| compound | symmetry | system | method | remark | result |
|---|---|---|---|---|---|
| lautite (AsCuS) | - | Mn_Cu defect, 1 out of 8 | MACE-MPA-0 (machine-learned potential) | - | substitution energy 0.0 eV |
| Ba₂S₃Sr | P3̄m1, No. 164 | - | HSE06 hybrid DFT | - | energy of formation -2.3 eV/atom |
| WTiSn2S8 | C2/m | - | HSE06 hybrid DFT | - | density of states within about 0.4 eV of the Fermi level 0.309 states/eV per atom |
| Ir₃La₂Mn | R3̄m, No. 166 | La_Mn[0] defect, supercell of 24 atoms | r2SCAN meta-GGA | - | density of states within about 0.4 eV of the Fermi level 0.606 states/eV per atom; spin polarisation near the Fermi level -2.86 %; net spin moment of the cell 10.04 μB; largest spin moment on one atom 3.531 μB |
| La₂Rh₃Zn | R3̄m, No. 166 | Al_Zn defect, 1 out of 4 | PET-MAD-S 1.6 (machine-learned potential) | - | substitution energy -0.9 eV |
| ScCoSn4 | Fmmm | - | r2SCAN meta-GGA | - | lattice constant c 12.75 Å |
| Y3Sc2SiTe5 | C2/m | - | rev-vdW-DF2 | doubtful: it includes the strain energy of another functional's geometry | energy of formation -1.4 eV/atom |
| N₂OZr₆ | Pnnm, No. 58 | - | HSE06 hybrid DFT | doubtful: it includes the strain energy of another functional's geometry | energy of formation -1.5 eV/atom |